slab model of the tetragonal ZrO2 (101) surface (P42/nmc, free-standing, 6 cation layers), indexed on a 3.6 × 3.6 × 5.2 Å cell, with 2 H2O taken up on each face, doped with 2 La for Zr and 1 O vacancy per 45 Å² cell, dopants in the outermost cation layer / PBEsol on r2SCAN+rVV10 geometries (remark: not checked against measurements; includes a lasting rearrangement of the host) / La dissolution energy from hexagonal-phase La2O3, with monoclinic ZrO2 as by-product -0.703 eV per La